{"compound": "TiRuAl2", "space_group": "F-43m", "method": "vdW-DF3-opt1", "hole effective mass (harmonic mean over directions) [m₀]": 0.591}